Calculations on monoclinic Cu2CoRhO4 [C2/m] with GGA-PBEsol yield a density of 6.92 g/cm³.
Calculations on hexagonal Cs2Nb3Sn5I [P-6m2] with GGA-PBEsol yield a formation energy of -0.33 eV per atom.
Calculations on Li2LuNi [Cmcm] with GGA-PBEsol yield a net magnetic moment of 0.00 μB per atom.
With r²SCAN, we obtain for trigonal Na8Ga26N25 [P3m1] a formation energy of -0.51 eV per atom.
As measured, NaN3 (hexagonal, R-3m) has a density of 1.846 g/cm³ (293 K). Calculations on NaN3 [P63/mmc] with r²SCAN+rVV10 yield a density of 1.95 g/cm³ and an energy above competing phases of -18 meV/atom.
Calculations on LiGa2SbO6 [R3] with GGA-PBE yield a mean electron effective mass of 0.29 electron masses.
Calculations on monoclinic Cs2Zn10P3Br13 [Pc] with HSE yield a theoretical least direct gap of 3.27 eV.
With optB86b-vdW, we obtain for monoclinic TeIBr [P21/c] a theoretical band gap of 0.51 eV.
With r²SCAN+rVV10, we obtain for rhombohedral CsLaTe2 [R-3m] a volume of 42.9 Å³ per atom.
With r²SCAN, we obtain for Lu6YOs3 [P4mm] a volume of 24.0 Å³ per atom.
With r²SCAN+rVV10, we obtain for monoclinic MoTeO5 [P21] (no spin) a density of 4.92 g/cm³ and a cohesive energy of 4.91 eV/atom.
With r²SCAN+D4, we obtain for β-Zn2(SeO3)Cl2 a formation energy of -1.30 eV per atom.
Calculations on monoclinic ZnAsP [P21] with HSE yield a volume of 22.6 Å³ per atom.
Calculations on tetragonal ScRuSb [I4/mmm] with GGA-PBEsol yield a net magnetic moment of 0.00 μB per atom.
Calculations on orthorhombic ZrSCl [Pmmn] with r²SCAN+rVV10 yield a volume of 22.4 Å³ per atom.
With DD-RSH-CAM with spin-orbit coupling, we obtain for Cs2AgBiCl6 double perovskite a theoretical excess of the least direct gap over the band gap by DD-RSH-CAM of 0.52 eV.